Computed values

* P6/mmm NdGa2(0001) on R-3m Bi2GeTe4(0001): r2SCAN+rVV10 closest atomic contact across the interface 3.23 Å, interface dipole Δ -0.793 eV
* interface between a-Ta0.9Al0.1O2.4 and 4H-SiC: r2SCAN with hybrid band edges (remark: a learned potential made the glass; this method failed a lab check: barrier for electrons) conduction-edge offset (Ta0.9Al0.1O2.4 relative to 4H-SiC) 0.238 eV
* CaMoO4(001) covered by TiGa3(112): r2SCAN+rVV10 with HSE06 band edges (remark: this method failed a lab check: a barrier's change between two metals on one substrate) Schottky barrier height for electrons 0.463 eV, Schottky barrier height for holes 4.36 eV
* TiS3(10-1)/hexagonal MoTe2(0001): r2SCAN+rVV10 with HSE06 band edges valence band offset of TiS3 with respect to MoTe2 -0.394 eV, conduction band offset of TiS3 with respect to MoTe2 -0.516 eV
* Pnma GdAlO3(001) on P-4m2 AlInAs2(100) [zincblende (110)], fit 2: r2SCAN+rVV10 interface separation energy 1.28 J/m^2, closest atomic contact across the interface 1.76 Å, interface dipole Δ -0.706 eV
* film of LaCu2(10-10) on HfN(100): r2SCAN+rVV10 interface separation energy 2.33 J/m^2, closest atomic contact across the interface 2.01 Å, work function difference (LaCu2 minus HfN) 1.86 eV
* C2/m MgV2O6(001) on Pm-3m SrTiO3(110): r2SCAN+rVV10 with HSE06 band edges valence band offset of MgV2O6 with respect to SrTiO3 -0.293 eV, conduction band offset of MgV2O6 with respect to SrTiO3 0.353 eV
* fluorite-structured CaF2(111)–Ag(111) interface: r2SCAN+rVV10 equilibrium interfacial distance d_0 2.71 Å
* BaO(100)/NaMgAs(001): r2SCAN+rVV10 with HSE06 band edges valence band offset of BaO with respect to NaMgAs -1.75 eV, conduction band offset of BaO with respect to NaMgAs -0.282 eV
* film of TiAlN2(001) [rock salt (100)] on Li3NbO4(100): r2SCAN+rVV10 closest atomic contact across the interface 1.84 Å, interface dipole Δ 0.252 eV
* TiP in P63/mmc: r2SCAN meta-GGA smallest supercell area lattice-matched to diamond(001) within 2% 114 Å²
* Pnma BaI2(101) on C2/c Nb2O5(100): r2SCAN+rVV10 with HSE06 band edges valence band offset of BaI2 with respect to Nb2O5 2.63 eV, conduction band offset of BaI2 with respect to Nb2O5 2.42 eV
* film of RbHoO2(10-14) on CuInS2(101): r2SCAN+rVV10 interface separation energy 0.572 J/m^2, closest atomic contact across the interface 2.03 Å, interface dipole Δ -1.71 eV
* Sb(0001) on SrF2(111) (fluorite structure): r2SCAN+rVV10 with HSE06 band edges Schottky barrier height for electrons 4.15 eV
* Mo(110) on Sn-ended Zr2SnC(0001) (211 MAX structure): r2SCAN+rVV10 work of interfacial separation per unit area 3.58 J/m^2, interfacial work of adhesion (bounded above by 2γ of the metal) 3.58 J/m^2, Young contact angle θ_Y 86.4 °, equilibrium interfacial distance d_0 2.34 Å
* film of Hg3S2Cl2(100) on cubic CdSe(100): r2SCAN+rVV10 interface separation energy 0.827 J/m^2, closest atomic contact across the interface 2.51 Å, interface dipole Δ 0.592 eV